DFT results

We ran optB88-vdW on rev-vdW-DF2 geometries on an ordered monolayer of the thiol C6H5F9S (R-SH → RS* + ½ H2, R = 1H,1H,2H,2H-perfluorohexyl) on bare (110) surface of NiAl (2.89 × 10¹⁴ molecules/cm², 1 per cell) (remark: this kind of calculation missed its lab check; such changes were mostly too negative; noisy by about 0.05 eV) and found that its Φ_coated − Φ_uncoated is -0.08 eV.
We ran BEEF-vdW on rev-vdW-DF2 geometries on an ordered monolayer of the alcohol C10H5F17O (R-OH → RO* + ½ H2, R = 1H,1H,2H,2H-perfluorodecyl) on bare Cu(100) (2.63 molecules per nm², 1 per cell) (remark: this kind of calculation missed its lab check; such changes were mostly too negative) and found that its Φ_coated − Φ_uncoated is -0.13 eV.